Computed values

α-cristobalite SiO2(101) with 4.9 single silanols per nm², C atom (in C4H13N2Zr; bonded to 3 H and N; C-N 1.44 Å) of the adsorbed product of the step O-Zr(NMe2)3* → O-ZrH(NMe2)2* + MeN=CH2 (earlier: Zr(NMe2)4 binds at O-H and loses NMe2 as HNMe2), coverage 0.61 per nm² / PBEsol ΔSCF on r²SCAN+rVV10 geometries (remark: not checked against measurements; the product may have lower forms) / core-level C 1s binding-energy shift (relative to C bonded to 3 H and N in gaseous Zr(NMe2)4, a mean over 8 such atoms) 0.54 eV